Simulation summary

F5HfTl [Amm2, orthorhombic]
functional: r2SCAN
average volume per atom: 15.2 Å3/atom

IrGaGe [P4/nmm], no spin
functional: r2SCAN
formation enthalpy: -0.23 eV/atom

Pb3HgBr6 [C2/m]
functional: r²SCAN+rVV10
average volume per atom: 31.3 Å3/atom

NiSbTb [P6_3/mmc, hexagonal]
functional: r2SCAN
remark: 4f moments left out
magnetization M: 0.00 μB per atom